Calculated properties

When Na on Ti's site in Ti2N in P42/mnm (rich limits set by the pure elements or spontaneous vacancies, ignoring other compounds) is calculated with PBEsol on r²SCAN geometries (remark: not checked against measurements), the solution energy (Ti-rich, Na from bulk Na) is 3.98 eV and the solution energy (N-rich, Na from bulk Na) is 1.77 eV. We ran DD-PBE0 on HSE06 geometries on the Zn-Sb pair (Zn(Sn)–Sb(Sn)) in rutile SnO2 (charge +1, spin 1, about C1 symmetry, nucleus: Sn with 6 O at 2.00 to 2.14 Å, 2.14 Å from the atom with the most spin) (remark: the isotropic part lacks core polarization) and found that its isotropic ¹¹⁹Sn hyperfine coupling a is 71.3 MHz and its axial ¹¹⁹Sn hyperfine coupling b (A∥ = a + 2b) is 2.63 MHz. When fluorine transfer from adsorbed SiH2F2 to the Si-terminated HfSi(210) surface (b < c < a setting) to form adsorbed SiH2F is calculated with RPBE//rev-vdW-DF2 (remark: not checked against measurements), the reaction energy (each species adsorbed separately) is -0.09 eV. We ran rev-vdW-DF2 on the band of the symmetric Si-Cl stretch of Cl bonded to Si (mixed with the skeletal bend at Si bonded to two Cl, O and Si; the 3rd highest in wavenumber of 3 such; one mode per cell) at the reacting site before the step O-Si(SiCl3)Cl2* + H2O → O-Si(SiCl3)Cl(OH)* + HCl (earlier: Si2Cl6 binds at O-H and loses Cl as HCl; SiCl3 = trichlorosilyl) on OH-terminated amorphous InGaZnO4 (6.9 OH nm⁻²) (1.2 nm² cell) (remark: one small patch, and a learned potential made the glass) and found that its mean length of the stretching bonds is 2.068 Å. When the reaction O-H* + SiH2Cl2 → O-SiH2Cl* + HCl (first ligand exchange) on hydroxylated ZnO(10-10) (wurtzite) with 3.0 terminal OH, 3.0 bridging OH and 3.0 H2O per square nanometre (1.34 nm² cell) is calculated with transition-state theory on ωB97M-V//r²SCAN+rVV10 (remark: r2SCAN+rVV10 missed its lab check on barriers; a higher saddle may lie on the way), the log10 of the rate of crossing the barrier in s⁻¹ (from the gas at 1 Torr, per free site, 200 °C) is 2.8, the log10 of the rate of crossing the barrier in s⁻¹ (from the gas at 1 Torr, per free site, 300 °C) is 2.5, the log10 of the rate of crossing the barrier in s⁻¹ (from the gas at 1 Torr, per free site, 400 °C) is 2.4, the log10 of the rate constant of crossing the barrier in s⁻¹ (from the adsorbed state, 100 °C) is 1.7, the log10 of the rate constant of crossing the barrier in s⁻¹ (from the adsorbed state, 200 °C) is 4.1 and the log10 of the rate constant of crossing the barrier in s⁻¹ (from the adsorbed state, 300 °C) is 5.7. When SiH2I adsorbed on Co/Si-terminated CoSi(100) precovered with 2.6 acac per nm² (1.56 nm² cell, acac: acetylacetonate) is calculated with RPBE//rev-vdW-DF2 (remark: the same calculation in rev-vdW-DF2 missed its lab check on clean surfaces), the formation energy (against SiH4(g), HI(g) and H2(g)) is -0.87 eV. We ran rev-vdW-DF2 on Ni(dmap)2 adsorbed on Al/Ni-terminated NiAl(110) precovered with 2.4 CH3 per nm² (1.64 nm² cell, dmap: 1-dimethylamino-2-propoxide) and found that its net Bader charge on the adsorbate is -0.83 e, its work function change on adsorption is -1.45 eV and its highest harmonic wavenumber of the adsorbate is 3077 cm-1. When a parallel GaSe homobilayer undergoing a sliding-induced stacking transition from AbbA BccB to AbbA CaaC (at +4% biaxial strain, sites lettered from the bottom, anions in capitals) is calculated with optB86b-vdW (remark: not checked against measurements; sensitive to the choice of valence shells), the interlayer binding energy is 18.57 meV/Å², the sliding barrier is 18.96 meV per unit cell, the sliding barrier per area is 1.422 meV/Å² and the peak interlayer shear stress is 317 MPa. We ran optB86b-vdW on r²SCAN geometries on vacancy-assisted Bi migration in Al1 Sc1 in Pm-3m (starting from Bi on Sc's site and a vacancy of Sc, whose lowest pair has Bi moved to Al's site, rich limits set by the pure elements or spontaneous vacancies, ignoring other compounds) (remark: the same calculation in r2SCAN missed its lab check; the whole cell distorts, so it may depend on the cell's size; may not be converged with the cell's size; an upper bound; diffusion in real samples may be far faster) and found that its activation energy of diffusion with equilibrium vacancies (Sc-rich) is 2.04 eV and its activation energy of diffusion with equilibrium vacancies (Al-rich) is 1.09 eV. We ran r²SCAN+rVV10 on Hf0.75Zr0.25O2:La (Pca2₁, 12.5% cation-site substitution, 3.12% of O sites vacant for charge balance) (stress-free, one quasi-random Hf21Zr7La4O62 cell, uniform polarization reversal with the polar and spacer layers swapping roles) (remark: not checked against measurements) and found that its energy of the reversed state relative to the start, with the dopants left in place is 87.1 meV per formula unit and its spontaneous polarization (half the charge switched along c) is 40.7 μC/cm². We ran r²SCAN on HSE06 geometries on Co replacing Mg (Co(Mg)) in Mg1 O1 (charge 0, spin 3/2, about D2h symmetry, nucleus: Mg with 6 O at 2.09 to 2.10 Å, 4.21 Å from the atom with the most spin, mean of 6 alike) (remark: the isotropic part lacks core polarization) and found that its isotropic ²⁵Mg hyperfine coupling a is -0.63 MHz and its axial ²⁵Mg hyperfine coupling b (A∥ = a + 2b) is -0.12 MHz. When Ga2 O3 in R-3c (corundum-type structure) is calculated with DFT (PBEsol), the lattice constant a is 5.007 Å and the lattice constant c is 13.461 Å. In the lab, Ga2 O3 (R-3c) shows a = 4.982, c = 13.439 Å (corundum). We ran LC-ωPBE-D3(BJ)/SMD//B3LYP-D4 on the wet-chemical oxidation of SiGe by aqueous H2O2 as modeled at the Ge-Ge bond of the Ge(GeH3)(SiH3)(OH)-GeH3 cluster (3 further explicit waters, etchant at 1 mol/L, an alternative to the lowest path found, multistep oxidation) (remark: this method missed its lab check; ωB97M-V's barriers for Ge and SiGe are far above those from measured etch rates) and found that its Gibbs energy barrier at 25 °C (largest rise from the reactants or any minimum reached first) is 172.0 kJ/mol. When interstitial O in amorphous In-Ga-Zn-O with an In:Ga:Zn atomic ratio of 4:1:1 (at a site where it rests at charge 0 as a peroxide ion, with O bonded to Ga at 2.00 Å, In at 2.26 Å, Zn at 2.30 Å, and O bonded to Zn at 1.99 Å, Ga at 2.03 Å, In at 2.28 Å, Fermi level at the conduction band minimum, against ½O2) is calculated with HSE06 (relaxed in HSE06) (remark: a learned potential made the glass; not checked against measurements, and a related check on crystals missed; one site in one model; includes a lasting rearrangement of the glass), the formation energy (charge -1) is 0.04 eV and the formation energy (charge -2) is -0.95 eV. When B replacing Se (B(Se)) in orthorhombic Sb2Se3 (on the 4c site with 5 Sb neighbours at a mean 3.00 Å, in the growth that favours it most, with chemical potentials relative to the elements of -0.08 eV for B and -0.48 eV for Se) is calculated with r²SCAN+rVV10 with HSE06 band edges (remark: not checked against measurements), the formation energy with Fermi level in mid gap is 1.62 eV. We ran LAK on r²SCAN geometries on an O atom (bonded to 1 In and 2 Ga; 2.67 Å from the defect) at interstitial H (charge -1; as a hydroxyl; nearest metals In at 2.4 Å, In at 2.5 Å, In at 2.5 Å, In at 2.6 Å and Ga at 3.0 Å) in amorphous ternary oxide containing indium and gallium in a mole ratio of 2 to 1 (remark: such values missed their lab check; a learned potential made the glass; metals trap two of the electrons, and in HSE06 such forms are almost never as stable as charge +1; includes a lasting rearrangement of the glass) and found that its quadrupole coupling C_Q of ¹⁷O is 5.42 MHz. We ran HSE06 ΔSCF on r²SCAN geometries on a Ga atom (with a share of the trapped electrons; neighbours O at 1.89, 1.93 and 1.98 Å; nearest metal In at 2.60 Å; 2.78 Å from the defect) at interstitial H (charge -1; as a hydroxyl; nearest metals Zn at 2.3 Å, Zn at 2.4 Å, Zn at 2.6 Å, Ga at 2.8 Å and Ga at 3.5 Å) in amorphous mixed oxide of indium, gallium and zinc in the atomic proportions 1:2:1 (remark: not checked against measurements; a learned potential made the glass; metals trap two of the electrons, and in HSE06 such forms are almost never as stable as charge +1; includes a lasting rearrangement of the glass; without the cell's charged background, about 0.2 eV higher per unit of positive charge) and found that its core-level Ga 2p binding-energy shift (relative to its element's mean in the defect-free film) is -0.09 eV. When gaseous YCl2(NMe2) (name: dichloro(dimethylamido)yttrium) is calculated with CCSD(T)//ωB97X-D3(BJ) (remark: not checked against measurements), the vertical ionization energy is 8.66 eV, the adiabatic ionization energy is 8.01 eV, the vertical electron affinity is 0.87 eV, the adiabatic electron affinity is 1.07 eV and the anion vertical detachment energy is 1.25 eV. We ran DLPNO-CCSD(T)/CBS//B3LYP-D4 plus ωB97M-V/SMD solvation on Ge–Si bond cleavage in Ge(SiH3)(OH)2-SiH3 (a cluster model of SiGe) by HF in aqueous solution (1 further explicit water, etchant at 1 mol/L, direct path with no adduct) (remark: this method missed its lab check; ωB97M-V's barriers for Ge and SiGe are far above those from measured etch rates) and found that its Gibbs energy barrier at 25 °C (largest rise from the reactants or any minimum reached first) is 203.5 kJ/mol and its log10 of the Eyring rate per bond in s⁻¹ (25 °C, 1 mol/L of etchant) is -22.9. When F on O's site next to Si on Zr's site in monoclinic ZrO2 in P21/c (charge 0, spin 1/2, on the O site with 4 Zr at a mean 2.21 Å, about C1 symmetry, nucleus: Zr with 7 O at 2.05 to 2.28 Å, 3.43 Å from the atom with the most spin) is calculated with HSE06 hybrid DFT (remark: this charge is never the stable one; the isotropic part is numerically unsure by about 3 MHz; the isotropic part lacks core polarization), the isotropic ⁹¹Zr hyperfine coupling a is -7.83 MHz. We ran HSE06 on r²SCAN+rVV10 geometries on Sn-doped orthorhombic Pbcn Hf0.5Zr0.5O2 with 6.25% of cation sites doped (clamped to the polar phase's (001) plane at 0% biaxial strain, in its own lowest orientation, one quasi-random Hf15Zr15Sn2O64 cell) (remark: not checked against measurements) and found that its energy relative to the polar Pca21 film is 10.2 meV per formula unit. When a Ga atom (neighbours O at 1.81, 1.81, 1.84 and 1.87 Å; nearest metal Zn at 2.81 Å) in amorphous ternary oxide containing gallium and zinc in a mole ratio of 1 to 1 (defect-free, quenched sample 8) is calculated with HSE06 ΔSCF on r²SCAN geometries (remark: not checked against measurements; a learned potential made the glass), the core-level Ga 2p binding-energy shift (relative to its element's mean in the defect-free film) is -0.11 eV. We ran r²SCAN on r²SCAN+rVV10 geometries on one Ne atom in non-crystalline ZrSiO4 (at one cell's bottleneck, in a ring of 3 Zr, 2 Si and 5 O atoms, centred 1.99 Å from the nearest atom of the undisturbed glass, closest contact Ne to O 2.25 Å) (remark: not checked against measurements; a learned potential made the glass) and found that its barrier to permeation (highest point of the easiest path through the glass, relative to the free gas) is 1.70 eV and its barrier to diffusion (highest point of the easiest path through the glass, relative to the lowest site) is 1.60 eV. We ran ωB97M-V//ωB97X-D3(BJ) on the homogeneous gas-phase protolytic reaction between W(NH2)3F3 and NH3 producing W(NH2)4F2 and HF and found that its Eckart tunneling factor at the highest transition state (100 °C) is 1.1, its Eckart tunneling factor at the highest transition state (200 °C) is 1.1, its Eckart tunneling factor at the highest transition state (300 °C) is 1 and its Eckart tunneling factor at the highest transition state (400 °C) is 1. We ran HSE06 hybrid DFT on N on O's site with added H near the interface of amorphous Al2O3 on amorphous InGa3Zn2O8 (0.2 Å into the amorphous InGa3Zn2O8 from interface 1) (remark: one site in one model; the passivant doesn't stay bonded at the defect; its depth differs with its charge) and found that its net spin moment (charge state +1) is 1 μB and its largest Hirshfeld spin of one atom, on N (charge state +1) is 0.77 μB. We ran optB88-vdW//rev-vdW-DF2 on Rh(EtCp)(CO)2 adsorbed on Rh(111) precovered with 7.6 O per nm² (1.57 nm² cell) (remark: the same calculation in rev-vdW-DF2 missed its lab check on clean surfaces; the layer rearranges into a higher form than its reference, and a lower one may exist; it may split as it lands; the layer has a lower arrangement that the search missed; the search may have missed a lower arrangement of the layer) and found that its change in adsorption energy from the clean surface (positive if weaker) is 0.89 eV. When an ordered monolayer of the amine C18H39N (R-NH2 → RNH2*, R = octadecyl) on bare tetragonal SrTiO3(001), SrO-ended (4.95 molecules per nm², 3 per cell) is calculated with BEEF-vdW on rev-vdW-DF2 geometries (remark: this kind of calculation missed its lab check; such changes were mostly too negative), the change in work function on coating (the step in the vacuum level, with no band bending) is -0.54 eV. When interstitial Rh in beta-Si3N4 in P63/m (charge +2, spin 1/2, about Ci symmetry, nucleus: N with 3 Si at 1.78 to 1.80 Å and 1 Rh at 2.29 Å, 2.29 Å from the atom with the most spin, mean of 2 alike, the higher in isotropic coupling's size of 2 such) is calculated with r²SCAN on HSE06 geometries (remark: in a test radical the isotropic part was over 25% off the all-electron value), the isotropic ¹⁴N hyperfine coupling a is 3.22 MHz and the axial ¹⁴N hyperfine coupling b (A∥ = a + 2b) is 0.43 MHz. We ran ωB97M-V/SMD//B3LYP-D4 with no outer waters on the aqueous species Cu(C8H4O4)(H2O)2⁻ (T-shaped, singlet, ligand bound by 1 carboxyl O; ligand, in any protonation state: phthalate) and found that its intrinsic atomic orbital charge on Cu is 0.72 e, its intrinsic atomic orbital charge on the phthalate ligand is -1.76 e, its mean intrinsic atomic orbital charge per water ligand is 0.02 e and its intrinsic atomic orbital charge on the most positive H is 0.441 e. We ran r²SCAN+rVV10 on a shorted capacitor of tetragonal (P4mm) PbTiO3 (001) between Co-ended CoAl(001) electrodes (16 cation planes thick, ending in TiO2 below and PbO above, CsCl-type CoAl strained to fit the film, abrupt single-domain model, polarized toward the top interface) (remark: not checked against measurements; carriers spilled into the film in r2SCAN+rVV10, so barriers and fields reflect a pinned band edge, not the interface) and found that its out-of-plane zero-field polarization of the structure in the film's middle is 73.8 μC/cm² and its electric displacement field in the film's middle is 71.7 μC/cm². When an O atom (bonded to 2 Ga and 2 Zn; 3.02 Å from the defect) at an O vacancy (charge 0; the missing O was bonded to 3 Ga; nearest metals Ga at 1.5 Å, Ga at 1.8 Å, Ga at 2.4 Å, Zn at 3.2 Å and Ga at 3.5 Å) in amorphous ternary oxide containing gallium and zinc in a mole ratio of 5 to 1 is calculated with r2SCAN meta-GGA (remark: such values missed their lab check; a learned potential made the glass), the quadrupole coupling C_Q of ¹⁷O is -3.97 MHz and the field-gradient asymmetry η is 0.82. When an O atom (bonded to 1 Ga and 3 Zn; to 1 Ga and 2 Zn without the defect; 3.87 Å from the defect) at interstitial H (charge -1; as a hydroxyl; nearest metals Zn at 2.4 Å, Zn at 2.5 Å, Zn at 2.6 Å, Zn at 2.6 Å and Ga at 3.2 Å) in amorphous ternary oxide containing gallium and zinc in a mole ratio of 1 to 2 is calculated with r2SCAN meta-GGA (remark: not checked against measurements; a learned potential made the glass; metals trap two of the electrons, and in HSE06 such forms are almost never as stable as charge +1; includes a lasting rearrangement of the glass; without the cell's charged background, about 0.2 eV higher per unit of positive charge; with the core hole its sign may differ), the initial-state O 1s binding-energy shift (relative to its element's mean in the defect-free film) is -0.43 eV and the initial-state O 1s binding-energy shift (relative to the same atom without the defect) is -0.35 eV.